Simulation summary

Formula  Case  Functional  Remark  Principal ¹⁹F hyperfine value (smallest in size) [MHz]  Principal ¹⁹F hyperfine value (middle in size) [MHz]  Principal ¹⁹F hyperfine value (largest in size) [MHz]  Core-polarization part of the isotropic ¹⁹F hyperfine coupling [MHz]
rutile O₂Sn  In_Sn-F_O, charge +1, spin 1/2, about Cs symmetry, nucleus: F with 2 Sn at 2.16 to 2.17 Å and 1 In at 2.32 Å, part of the defect, 3.33 Å from the atom with the most spin  HSE06  in a test radical the isotropic part was over 25% off the all-electron value  -1.20  -4.34  -4.98  0.71
4H-CSi  fluorine in an interstitial position complexed with a vanadium atom occupying a silicon lattice site, 4H polytype, charge +1, spin 1/2, on the quasi-cubic site of Si, about C1 symmetry, nucleus: F with 1 C at 1.44 Å and 1 V at 1.85 Å, part of the defect, 1.85 Å from the atom with the most spin  HSE06  in a test radical the isotropic part was over 25% off the all-electron value  0.85  -20.5  28.7  -3.25